r2SCAN+rVV10 run on orthorhombic Sb₂Se₃ finished: thermal expansion coefficient along the a axis at 300 K = 12.4 ×10⁻⁶ K⁻¹, αb (300 K) = 16.6 ×10⁻⁶ K⁻¹, αc(300 K) = 17.1 ×10⁻⁶ K⁻¹
r2SCAN+U run on CoNbO₄ (space group C2/m) finished: thermal expansion coefficient along the a axis at 300 K = 0.3 ×10⁻⁶ K⁻¹, αb (300 K) = 4.2 ×10⁻⁶ K⁻¹, αc(300 K) = 4.5 ×10⁻⁶ K⁻¹
r2SCAN+rVV10 run on Cd5TeS4 (space group I-4m2) finished: thermal expansion coefficient along the a axis at 300 K = 3.2 ×10⁻⁶ K⁻¹, αb (300 K) = 3.2 ×10⁻⁶ K⁻¹, αc(300 K) = 2.5 ×10⁻⁶ K⁻¹
r²SCAN run on wurtzite ZnO (space group P6₃mc) finished: thermal expansion coefficient along the a axis at 300 K = 4.2 ×10⁻⁶ K⁻¹, αb (300 K) = 4.2 ×10⁻⁶ K⁻¹, αc(300 K) = 3.1 ×10⁻⁶ K⁻¹ [lab value: linear thermal expansion coefficient = 6 10⁻⁶/K (zincite, in the basal plane, 293 K), linear thermal expansion coefficient = 2.9 10⁻⁶/K (wurtzite, along c, 298 K)]
r2SCAN+U run on Ba₃MnNb₂O₉ (space group P3̄m1) finished: thermal expansion coefficient along the a axis at 300 K = 10.3 ×10⁻⁶ K⁻¹, αb (300 K) = 10.3 ×10⁻⁶ K⁻¹, αc(300 K) = 9.2 ×10⁻⁶ K⁻¹
r²SCAN run on L10 MnPt finished: thermal expansion coefficient along the a axis at 300 K = 12.9 ×10⁻⁶ K⁻¹, αb (300 K) = 12.9 ×10⁻⁶ K⁻¹, αc(300 K) = 5.6 ×10⁻⁶ K⁻¹
r²SCAN run on Cu₂MgSiS₄ (space group Pmn2₁) finished: thermal expansion coefficient along the a axis at 300 K = 8.9 ×10⁻⁶ K⁻¹, αb (300 K) = 12.7 ×10⁻⁶ K⁻¹, αc(300 K) = 7.1 ×10⁻⁶ K⁻¹
r2SCAN+rVV10 run on stannite-type Cu₂ZnSiTe₄ finished: thermal expansion coefficient along the a axis at 300 K = 8.4 ×10⁻⁶ K⁻¹, αb (300 K) = 8.4 ×10⁻⁶ K⁻¹, αc(300 K) = 10.5 ×10⁻⁶ K⁻¹